Calculated properties

Compound; Space group; System; expt.; Theory; Remark; Result
orthorhombic V2CN; Amm2; -; -; hybrid DFT (HSE06); -; B_0 305 GPa
rhombohedral Sb3GaS3Se3; R3; -; -; SevenNet-l3i5 (machine-learned potential); "doubtful: it relaxed to a cell whose proportions differ from the given one's by over 8%; without LO-TO splitting"; highest-frequency Γ mode without LO–TO splitting 324 cm-1
rhombohedral BiFeO3; -; -; BiFeO3 (perovskite): saturation moment per atom 0.01 μB (in a saturating field, 5 K, weak ferromagnetism of canted antiferromagnet, epitaxial film, SQUID magnetometry); TM; -; net magnetic moment μ 0.00 μ_B/atom
tetragonal BeZnSi2As4; I-4; -; -; N12; -; calculated VBM–CBM gap 1.17 eV
monoclinic PbSiGe2; C2/m; on the lattice of SnSiGe2; -; DFT (r2SCAN); -; calculated VBM–CBM gap 0.00 eV
NaLiBe2As2; P-3m1; -; -; DFT-PBEsol; -; "hole effective mass m_h* harmonically averaged over directions 0.351 m₀; isotropic shear modulus μ (Hill approximation) 36.55 GPa; E_Hill 87.54 GPa; elastic stiffness coefficient c11 174.9 GPa; elastic stiffness coefficient c12 41.48 GPa"
tetragonal TaZnGaGe; I-4m2; -; -; SCAN; -; "DOS near E_F (about ±0.2 eV) 0.381 states/eV per atom; avg. Fermi velocity v_F 4.428 10⁵ m/s"
B2 VRu; Pm-3m; +4.5% uniaxial strain along [111], other dimensions held; -; DFT-PBEsol; -; "DOS near E_F (about ±0.2 eV) 1.741 states/eV per atom; avg. Fermi velocity v_F 2.803 10⁵ m/s; ΔE vs. the undeformed cell 30.50 meV/atom; applied uniaxial stress (σ > 0 for tension) 15.82 GPa"
rhombohedral CaZn2TeO6; R3; -; -; MACE-MPA-0+D3(BJ) (machine-learned potential); -; frequency of the lowest Γ-point optical mode (negative values denote imaginary frequencies) 90.75 cm-1
tetragonal BeZnTe2; P-4m2; -0.8% uniaxial strain along [110]; -; DFT-PBEsol; -; directionally averaged long-wavelength refractive index 2.870
trigonal Sn2SiS2Se4; P3m1; on the lattice of Sn2GeS2Se4; -; r2SCAN+D3(BJ); without LO-TO splitting; highest-frequency Γ mode without LO–TO splitting 441 cm-1
Heusler Ru2MnGa; -; -; -; r2SCAN+rVV10; not the ground state; net magnetic moment μ 0.55 μ_B/atom